- 4H-carborundum, Fe_Si, 4H, Si(h) site, charge state -1, 5 unpaired electrons, free-carrier scattering neglected, defect concentration 1×10²⁰ cm⁻³: PBEsol (partly with r2SCAN force constants) + T-matrix and Boltzmann transport (remark: the same calculation in r2SCAN missed its lab check on dopants that give free carriers; leaves out scattering by the defect's spin or reorientation) mean inverse phonon lifetime at 2 THz from the defect mass difference alone 0.088 ns⁻¹, mean inverse phonon lifetime at 3 THz from the defect mass difference alone 0.53 ns⁻¹, mean inverse phonon lifetime at 4 THz from the defect mass difference alone 2.2 ns⁻¹, mean inverse phonon lifetime at 6 THz from the defect mass difference alone 30 ns⁻¹, mean inverse phonon lifetime at 8 THz from the defect mass difference alone 84 ns⁻¹, mean inverse phonon lifetime at 12 THz from the defect mass difference alone 40 ns⁻¹
- corundum-type gallium sesquioxide, Zn_Ga, net charge -1 per defect, number density 1 x 10^20/cm^3, scattering by free charge carriers excluded: HSE06 (partly with r2SCAN force constants) + T-matrix and Boltzmann transport (remark: the same calculation in r2SCAN missed its lab check on dopants that give free carriers) mean inverse phonon lifetime at 1.5 THz from the defect mass difference alone 0.0010 ns⁻¹, mean inverse phonon lifetime at 2 THz from the defect mass difference alone 0.0036 ns⁻¹, mean inverse phonon lifetime at 3 THz from the defect mass difference alone 0.027 ns⁻¹, mean inverse phonon lifetime at 4 THz from the defect mass difference alone 0.19 ns⁻¹, mean inverse phonon lifetime at 6 THz from the defect mass difference alone 0.40 ns⁻¹, mean inverse phonon lifetime at 8 THz from the defect mass difference alone 0.53 ns⁻¹